HSE06 predicts that Ru(Ti) in tetragonal SrTiO₃ (charge +2, spin 1, about C1 symmetry, nucleus: Ti with 6 O at 1.88 to 2.01 Å, 3.93 Å from the atom with the most spin) (remark: not checked against measurements; some of the distortion may be the host's own) has a ⁴⁷Ti QCC of 9.38 MHz and a η_EFG of 0.89.